DFT results

formula, symmetry, functional, remark, result
ordered WSe1.5Te0.5, "Imm2, No. 44", vdW-DF-C09, doubtful, directionally averaged hole effective mass (harmonic mean) 0.928 m0
ordered FrRb3Te0.5Se1.5, "Fmm2, No. 42", DFT (r2SCAN), -, "directionally averaged hole effective mass (harmonic mean) 1.954 m0; Γ-point frequency of the computational cell's topmost phonon branch 101.7 cm⁻¹; E_mix (ref. FrRb3Te2 and FrRb3Se2, both P-4m2) 4.742 meV atom⁻¹"
K2Ag2ZrS4, "C222, No. 21", SCAN+rVV10, doubtful, directionally averaged hole effective mass (harmonic mean) 0.845 m0
PtNiO4, "C2/m, No. 12", r2SCAN+D3(BJ), -, directionally averaged hole effective mass (harmonic mean) 1.283 m0
Sr2SnSe3, P-3m1, MS0, -, directionally averaged hole effective mass (harmonic mean) 0.545 m0
ordered Cd0.6Hg0.4Te, "R3m, No. 160", rMGGAC, -, directionally averaged hole effective mass (harmonic mean) 0.246 m0
Na2LiInCl6, "R3, No. 146", DFT (r2SCAN), doubtful, directionally averaged hole effective mass (harmonic mean) 4.287 m0
Al3PAs2, "I-4m2, No. 119", TPSS, -, directionally averaged hole effective mass (harmonic mean) 0.288 m0
Cd3MgSe3Te, P3m1, DFT (LDA), -, directionally averaged hole effective mass (harmonic mean) 0.277 m0
ordered Cs0.5K0.5LiTe, "P-3m1, No. 164", DFT-PBEsol, -, directionally averaged hole effective mass (harmonic mean) 0.654 m0; G_VRH 11.38 GPa; Hill Young's modulus E_H 28.37 GPa; elastic stiffness constant C11 35.81 GPa; elastic stiffness constant C12 6.37 GPa
MgSiO3, "R3c, No. 161", TPSS, -, directionally averaged hole effective mass (harmonic mean) 1.789 m0
Sr3VO4, "P2/c, No. 13", DFT (r2SCAN), doubtful, directionally averaged hole effective mass (harmonic mean) 5.229 m0
BeZnTeS, "Cm, No. 8", HLE17, doubtful, directionally averaged hole effective mass (harmonic mean) 0.429 m0
ordered Mg0.4Cd0.6S0.4Se0.6, "R3m, No. 160", DFT (r2SCAN), -, directionally averaged hole effective mass (harmonic mean) 0.412 m0
ordered Rb0.5K0.5TlBr1.5Cl0.5, "Pm, No. 6", DFT (r2SCAN), doubtful, directionally averaged hole effective mass (harmonic mean) 1.294 m0
Ba2SrIn2P4, "C2/m, No. 12", DFT-PBEsol, -, directionally averaged hole effective mass (harmonic mean) 0.599 m0; G_VRH 24.53 GPa; Hill Young's modulus E_H 62.19 GPa; Γ-point frequency of the computational cell's topmost phonon branch 303.4 cm⁻¹; Voigt-Reuss-Hill Poisson ratio ν_VRH 0.268; longitudinal sound velocity v_l (polycrystalline) 3.987 km s⁻¹
HfThCl8, "I-4m2, No. 119", r2SCAN+SOC, -, directionally averaged hole effective mass (harmonic mean) 1.080 m0
RbLiI2, Immm, DFT (r2SCAN), doubtful, directionally averaged hole effective mass (harmonic mean) 0.967 m0
Au2GaBS4, "I-4, No. 82", DFT (r2SCAN), -, directionally averaged hole effective mass (harmonic mean) 0.754 m0
ZnAlGaSe2STe, "P1, No. 1", DFT-PBEsol, -, directionally averaged hole effective mass (harmonic mean) 0.308 m0; G_VRH 24.39 GPa; Hill Young's modulus E_H 61.20 GPa; Voigt-Reuss-Hill Poisson ratio ν_VRH 0.255; longitudinal sound velocity v_l (polycrystalline) 3.986 km s⁻¹
Y3O4Br, "P4/mmm, No. 123", DFT-PBEsol, -, directionally averaged hole effective mass (harmonic mean) 1.166 m0
ScInPbCl6, "P312, No. 149", DFT (r2SCAN), -, directionally averaged hole effective mass (harmonic mean) 1.666 m0
LiInC, "F-43m, No. 216", DFT (r2SCAN), -, directionally averaged hole effective mass (harmonic mean) 0.101 m0
YAgSe2, "C2/m, No. 12", DFT (LDA), -, directionally averaged hole effective mass (harmonic mean) 0.306 m0